cubic AlO$_{6}$Sr$_{2}$V (space group Fm$\bar{3}$m) was studied in DFT-r2SCAN, where its dE_g/dP equals 8.4 meV/GPa, its calculated volume deformation potential of the band gap a$_{V}$ equals -1.61 eV, its calculated a$_{V}$ (lowest direct gap) equals -1.78 eV and its bulk modulus B equals 191 GPa.

Within DFT-r2SCAN, monoclinic BaGaLaO$_{4}$ (space group P2$_{1}$/m) is found to have a dE_g/dP of 62.5 meV/GPa, a calculated volume deformation potential of the band gap a$_{V}$ of -3.53 eV, a calculated a$_{V}$ (lowest direct gap) of -3.53 eV and a bulk modulus B of 56.4 GPa.

orthorhombic BrClEu (space group Pnma) was studied in r2SCAN+rVV10, where its dE_g/dP equals -71.2 meV/GPa, its calculated volume deformation potential of the band gap a$_{V}$ equals 3.07 eV, its calculated a$_{V}$ (lowest direct gap) equals 3.03 eV, its logarithmic volume derivative of the magnetic moment equals 0.00 and its bulk modulus B equals 43.1 GPa.

monoclinic Mg$_{2}$MnN$_{4}$Ti (space group P2/m) was studied in DFT-r2SCAN, where its dE_g/dP equals -9.4 meV/GPa, its calculated volume deformation potential of the band gap a$_{V}$ equals 2.03 eV, its calculated a$_{V}$ (lowest direct gap) equals 2.03 eV, its logarithmic volume derivative of the magnetic moment equals 0.52 and its bulk modulus B equals 215 GPa.

Within DFT-r2SCAN, tetragonal CLi$_{2}$N$_{2}$ (space group I4/mmm) is found to have a dE_g/dP of 30.2 meV/GPa, a calculated volume deformation potential of the band gap a$_{V}$ of -1.46 eV, a calculated a$_{V}$ (lowest direct gap) of -1.46 eV and a bulk modulus B of 48.3 GPa.

Tutton salt K$_{2}$Cu(SeO$_{4}$)$_{2}$·6H$_{2}$O was studied in DFT-r2SCAN, where its dE_g/dP equals -109 meV/GPa, its calculated volume deformation potential of the band gap a$_{V}$ equals 2.69 eV, its calculated a$_{V}$ (lowest direct gap) equals 2.74 eV and its bulk modulus B equals 24.7 GPa.

Within r2SCAN+U, NiVF6 (space group P-1) is found to have a dE_g/dP of -9.0 meV/GPa, a calculated volume deformation potential of the band gap a$_{V}$ of 0.25 eV, a calculated a$_{V}$ (lowest direct gap) of 0.20 eV, a logarithmic volume derivative of the magnetic moment of 0.00 and a bulk modulus B of 27.3 GPa.

rhombohedral CsF$_{6}$Sb (space group R$\bar{3}$) was studied in DFT-r2SCAN, where its dE_g/dP equals 16.0 meV/GPa, its calculated volume deformation potential of the band gap a$_{V}$ equals -0.23 eV, its calculated a$_{V}$ (lowest direct gap) equals -1.44 eV and its bulk modulus B equals 14.6 GPa.

tetragonal CsLaTe$_{4}$ (space group P4/nbm) was studied in r2SCAN+rVV10, where its dE_g/dP equals -26.0 meV/GPa, its calculated volume deformation potential of the band gap a$_{V}$ equals 0.71 eV and its bulk modulus B equals 27.2 GPa.

Within r2SCAN+rVV10, K2SiAs2 (space group Ibam) is found to have a dE_g/dP of 10.6 meV/GPa, a calculated volume deformation potential of the band gap a$_{V}$ of -0.27 eV, a calculated a$_{V}$ (lowest direct gap) of 0.25 eV and a bulk modulus B of 25.2 GPa.

orthorhombic Al$_{2}$GeLa$_{2}$S$_{8}$ (space group Cmc2$_{1}$) was studied in DFT-r2SCAN, where its dE_g/dP equals -2.1 meV/GPa, its calculated volume deformation potential of the band gap a$_{V}$ equals 0.11 eV, its calculated a$_{V}$ (lowest direct gap) equals -0.94 eV and its bulk modulus B equals 50.5 GPa.

C10H11NO4S (space group P-1) was studied in r2SCAN+rVV10, where its dE_g/dP equals -64.8 meV/GPa, its calculated volume deformation potential of the band gap a$_{V}$ equals 0.58 eV, its calculated a$_{V}$ (lowest direct gap) equals 0.64 eV and its bulk modulus B equals 9.0 GPa.

monoclinic C$_{4}$H$_{12}$N$_{2}$NiO$_{6}$S$_{2}$ (space group P2$_{1}$/c) was studied in r2SCAN+rVV10, where its dE_g/dP equals 2.0 meV/GPa, its calculated volume deformation potential of the band gap a$_{V}$ equals -0.04 eV, its calculated a$_{V}$ (lowest direct gap) equals -0.77 eV, its logarithmic volume derivative of the magnetic moment equals -0.01 and its bulk modulus B equals 22.1 GPa.

Within DFT-r2SCAN, trigonal CaO$_{6}$TeZr (space group P312) is found to have a dE_g/dP of 22.0 meV/GPa, a calculated volume deformation potential of the band gap a$_{V}$ of -2.00 eV, a calculated a$_{V}$ (lowest direct gap) of -1.23 eV and a bulk modulus B of 90.6 GPa.

MgSc2SnO6 (space group R3) was studied in DFT-r2SCAN, where its dE_g/dP equals 40.9 meV/GPa, its calculated volume deformation potential of the band gap a$_{V}$ equals -6.97 eV, its calculated a$_{V}$ (lowest direct gap) equals -6.95 eV and its bulk modulus B equals 171 GPa.

Within r2SCAN+rVV10, Sr2AgBi (space group Fm-3m) is found to have a dE_g/dP of -28.5 meV/GPa, a calculated volume deformation potential of the band gap a$_{V}$ of 1.02 eV, a calculated a$_{V}$ (lowest direct gap) of -1.16 eV and a bulk modulus B of 35.9 GPa.

triclinic Cs$_{4}$Fe$_{2}$S$_{5}$ (space group P$\bar{1}$) was studied in r2SCAN+rVV10, where its dE_g/dP equals -46.5 meV/GPa, its calculated volume deformation potential of the band gap a$_{V}$ equals 0.88 eV, its calculated a$_{V}$ (lowest direct gap) equals 0.86 eV, its logarithmic volume derivative of the magnetic moment equals 0.11 and its bulk modulus B equals 19.0 GPa.

Within r2SCAN+rVV10, rhombohedral Cl$_{9}$Cs$_{3}$Lu$_{2}$ (space group R$\bar{3}$c) is found to have a dE_g/dP of -95.9 meV/GPa, a calculated volume deformation potential of the band gap a$_{V}$ of 1.75 eV, a calculated a$_{V}$ (lowest direct gap) of 1.75 eV and a bulk modulus B of 18.2 GPa.

Within DFT-r2SCAN, BaSr(SO4)2 (space group P-3m1) is found to have a dE_g/dP of 17.9 meV/GPa, a calculated volume deformation potential of the band gap a$_{V}$ of -0.95 eV, a calculated a$_{V}$ (lowest direct gap) of -0.95 eV and a bulk modulus B of 52.9 GPa.

orthorhombic CeO$_{5}$Rh$_{2}$ (space group Pnma) was studied in DFT-r2SCAN, where its dE_g/dP equals 4.8 meV/GPa, its calculated volume deformation potential of the band gap a$_{V}$ equals -1.05 eV, its calculated a$_{V}$ (lowest direct gap) equals -1.07 eV and its bulk modulus B equals 217 GPa.

Within r2SCAN+rVV10, triclinic C$_{13}$H$_{9}$BrN$_{2}$ (space group P$\bar{1}$) is found to have a dE_g/dP of -165 meV/GPa, a calculated volume deformation potential of the band gap a$_{V}$ of 1.86 eV, a calculated a$_{V}$ (lowest direct gap) of 1.86 eV and a bulk modulus B of 11.3 GPa.

Within r2SCAN+U, Ba2CoTeO6 (space group Fm-3m) is found to have a dE_g/dP of 21.7 meV/GPa, a calculated volume deformation potential of the band gap a$_{V}$ of -2.87 eV, a calculated a$_{V}$ (lowest direct gap) of -3.00 eV, a logarithmic volume derivative of the magnetic moment of 0.04 and a bulk modulus B of 132 GPa.

Within DFT-r2SCAN, LiSr2SiO4F (space group P21/m) is found to have a dE_g/dP of 75.6 meV/GPa, a calculated volume deformation potential of the band gap a$_{V}$ of -6.53 eV, a calculated a$_{V}$ (lowest direct gap) of -6.95 eV and a bulk modulus B of 86.4 GPa.

2H-LiTaSe2 (space group P63/mmc) was studied in DFT-r2SCAN, where its dE_g/dP equals 5.4 meV/GPa, its calculated volume deformation potential of the band gap a$_{V}$ equals -0.40 eV, its calculated a$_{V}$ (lowest direct gap) equals -2.64 eV and its bulk modulus B equals 74.0 GPa.

Within DFT-r2SCAN, Ac3ScP2N6 (space group P-3m1) is found to have a dE_g/dP of -2.5 meV/GPa, a calculated volume deformation potential of the band gap a$_{V}$ of 0.32 eV, a calculated a$_{V}$ (lowest direct gap) of 0.72 eV and a bulk modulus B of 130 GPa.

monoclinic BaFeMo$_{2}$O$_{8}$ (space group C2/m) was studied in r2SCAN+U, where its dE_g/dP equals -53.6 meV/GPa, its calculated volume deformation potential of the band gap a$_{V}$ equals 3.22 eV, its calculated a$_{V}$ (lowest direct gap) equals 3.13 eV, its logarithmic volume derivative of the magnetic moment equals -0.04 and its bulk modulus B equals 60.1 GPa.

Within r2SCAN+U+rVV10, monoclinic Fe$_{2}$(C$_{2}$O$_{4}$)(HPO$_{4}$)$_{2}$·4H$_{2}$O (space group P2$_{1}$/c) is found to have a dE_g/dP of 14.2 meV/GPa, a calculated volume deformation potential of the band gap a$_{V}$ of -0.56 eV, a calculated a$_{V}$ (lowest direct gap) of -0.55 eV, a logarithmic volume derivative of the magnetic moment of 0.00 and a bulk modulus B of 39.6 GPa.

Measurements on AsGa (F-43m) find a bulk modulus of 74.8 GPa (single crystal, 300 K, from single-crystal elastic constants). Measurements on AsGa (phase not stated) find a pressure slope of the gap of 122 meV/GPa (10 K, direct gap, linear term of quadratic fit, from near-band-edge emission, photoluminescence). wurtzite AsGa (space group P6$_{3}$mc) was studied in DFT-r2SCAN, where its dE_g/dP equals 110 meV/GPa, its calculated volume deformation potential of the band gap a$_{V}$ equals -7.90 eV, its calculated a$_{V}$ (lowest direct gap) equals -7.90 eV and its bulk modulus B equals 72.1 GPa.

Within DFT-r2SCAN, Ta2O5 (space group Pmma) is found to have a dE_g/dP of 13.1 meV/GPa, a calculated volume deformation potential of the band gap a$_{V}$ of -2.80 eV, a calculated a$_{V}$ (lowest direct gap) of -0.86 eV and a bulk modulus B of 215 GPa.

Within r2SCAN+rVV10, cubic Cl$_{3}$CsYb (space group Pm$\bar{3}$m) is found to have a dE_g/dP of 98.9 meV/GPa, a calculated volume deformation potential of the band gap a$_{V}$ of -3.04 eV, a calculated a$_{V}$ (lowest direct gap) of -3.04 eV and a bulk modulus B of 30.8 GPa.

Within r2SCAN+rVV10, monoclinic KNbS$_{4}$ (space group C2/c) is found to have a dE_g/dP of -124 meV/GPa, a calculated volume deformation potential of the band gap a$_{V}$ of 1.42 eV and a bulk modulus B of 11.4 GPa.

Within r2SCAN+rVV10, monoclinic C$_{6}$H$_{4}$CuN$_{6}$O$_{4}$ (space group C2/m) is found to have a dE_g/dP of 6.3 meV/GPa, a calculated volume deformation potential of the band gap a$_{V}$ of -0.11 eV, a calculated a$_{V}$ (lowest direct gap) of -0.13 eV, a logarithmic volume derivative of the magnetic moment of -0.11 and a bulk modulus B of 17.8 GPa.